Computed values

DFT (LDA) predicts that polar o-Hf0.5Zr0.5O2 with 3.12% of the cations replaced by Ca and 1.56% of the O sites left vacant as compensation ((111) film at -1% biaxial strain, one quasi-random Zr16Hf15CaO63 cell, uniform polarization reversal with oxygen crossing the cation planes, through Pbcm) (remark: not checked against measurements) has a ferroelectric switching barrier of 147.8 meV per formula unit, an energy of the switched state referenced to the as-built state, dopants staying on the same sites of 0.9 meV per formula unit and a Ps = ΔP/2 along the c axis of 65.0 μC/cm2.
r²SCAN ΔSCF on r²SCAN+rVV10 geometries predicts that an O atom (in ClMoO2; bonded to Mo, and to Si of the surface) of reacted MoO2Cl2 (split into ClMoO2 (on Ge and Si) and Cl (on Si)) on Si0.5Ge0.5(100)-p(2×2) (clean, asymmetric-dimer model) (coverage 0.82 per nm²) (remark: not checked against measurements; one random arrangement of the alloy; other products may be lower; less sure, as electrons probably drifted into a level that the hole pulls down) has an O 1s core-level shift (CLS) from the line of O bound to Mo in gas-phase MoO2Cl2 of -2.41 eV and a final-state contribution to the O 1s core-level shift relative to O bonded to Mo in gas-phase MoO2Cl2 of -2.08 eV.
r²SCAN+rVV10 + SOC gives intralayer Pd interstitial in free-standing monolayer 2H-WSe2 (remark: the same atoms are lower as another defect; such values missed their lab check) a transition level ε(0/−1) measured from the VBM of 1.05 eV, a transition level ε(0/−1) measured down from the CBM of 0.36 eV, an ε(0/-1) vs. vacuum of -4.03 eV, a transition level ε(−1/−2) measured from the VBM of 1.38 eV, a transition level ε(−1/−2) measured down from the CBM of 0.03 eV and an ε(-1/-2) vs. vacuum of -3.71 eV.
ωB97M-V without VV10//ωB97X-D3(BJ) gives gaseous IrO2F2 (name: difluorodioxoiridium) a dipole moment of 1.15 D.
ωB97M-V/SMD//B3LYP-D4 predicts that the second transition state in the aqueous cleavage of the Si-N bond of Si(NH2)3-NHSiH3 (a cluster model of silicon nitride) by H2PO4⁻ (3 further explicit waters, etchant at 1 mol/L, associative path; at this point: H transfer) has a Si-N Wiberg bond order (bond to the leaving group) of 0.53, an IAO charge on the central Si atom of 1.71 e and an IAO partial charge of the leaving nitrogen atom of -1.08 e.
r²SCAN+rVV10 gives antipolar orthorhombic Pbca ZrO2 with a carbon cation fraction of 3.12% (stress-free, one quasi-random Zr31CO64 cell) an ECN of C of 3.0, a mean bond length at C sites of 1.289 Å, an ECN of Zr of 6.7, a mean bond length at Zr sites of 2.146 Å, an ECN of O of 3.3 and a mean bond length at O sites of 2.103 Å.
r²SCAN+rVV10 predicts that the monoclinic (P21/c) phase of HfO2 doped with Zr at 25% of cation sites in a planar arrangement filling adjacent cation layers in sequence, perpendicular to the polar phase's c axis (stress-free, Hf24Zr8O64 cell) (remark: not checked against measurements) has an isotropic aggregate bulk modulus, (KV + KR)/2 of 186 GPa and a Hill average of the shear modulus, μH of 102 GPa.
ωB97M-V/SMD//B3LYP-D4 predicts that the aqueous cleavage of the Si-O bond of Si(OH)F2-OSiH3 (a cluster model of SiO2) by HF2⁻ (1 further explicit water, etchant at 1 mol/L, associative path) (remark: this method missed its lab check; with so few waters the separated reactants lie too high, so the etchant seems too reactive) has a G(reactant complex) − G(separated reactants) at 25 °C of 9.1 kJ mol⁻¹, a Gibbs energy of activation for TS1 measured from the separated reactants (Si-F formation and H transfer, 25 °C) of 16.2 kJ mol⁻¹, a free energy ΔG of the reaction intermediate referenced to infinitely separated reactants (adduct, 25 °C) of -10.3 kJ mol⁻¹, a free-energy change from the separated reactants to the second transition state (Si–O bond scission accompanied by hydrogen transfer) at 25 °C of 29.4 kJ mol⁻¹ and a free energy of the product complex with respect to the isolated reactants at 25 °C of -25.8 kJ mol⁻¹.
r²SCAN-D4//ωB97X-D3(BJ) gives the electron-induced dipolar dissociation of gaseous CFClBr into Br⁻ and CFCl⁺ (remark: not checked against measurements) a 0 K thermochemical limit for the reaction of 8.68 eV.
DFT-PBEsol predicts that self-diffusion along the boundary of an hcp Ru (11-21)[1-100] symmetric tilt bicrystal (remark: the same calculation in r2SCAN missed its lab check) has an activation enthalpy of diffusion in the [1-100] direction, including any defect formation enthalpy of 3.29 eV, an activation enthalpy of diffusion in the [11-2-6] direction, including any defect formation enthalpy of 3.43 eV and a minimum activation energy over directions, referenced to bulk diffusion of -2.28 eV.
PBEsol ΔSCF on r²SCAN geometries gives As on the N site neighboring a H interstitial (As_N–H_i) in wurtzite GaN (charge -1, atom: As with 4 Ga at 2.26 to 2.30 Å, part of the defect) (remark: such values missed their lab check) an As 3d XPS chemical shift vs. As on the Ga site (q = +2) of -5.13 eV.
LAK on r²SCAN geometries predicts that an O atom (bonded to 1 In, 1 Ga and 1 Zn; 2.83 Å from the defect) at an O vacancy holding one H (charge -1; as H on metal; the missing O was bonded to 2 Ga and 1 Zn; nearest metals Zn at 1.6 Å, Ga at 1.8 Å, Ga at 1.9 Å, Zn at 3.2 Å and In at 3.3 Å) in amorphous-phase InGaZnO4 (remark: such values missed their lab check; a learned potential made the glass; it may ionize in a larger cell; metals trap two of the electrons, and in HSE06 such forms are almost never as stable as charge +1) has a ¹⁷O quadrupolar coupling constant C_Q of 3.80 MHz.